Calculated properties

a mean-field microkinetic model on r2SCAN+rVV10//rev-vdW-DF2 (worse than guessing on published processes) predicts that thermal ALD of Ru on Ru(0001) from Ru(cymene)(tmm), then NH3, then H2 (doses: 10 Pa for 2 s then 100 Pa for 10 s then 100 Pa for 10 s, with 5 s purges, cymene: p-cymene, tmm: trimethylenemethane) (remark: this model missed its lab check; the model has no sink for the precursor's carbon, so any that stays limits growth; self-limited growth) has a net growth per cycle (GPC) of Ru at 400 °C of 1.1 atoms/nm².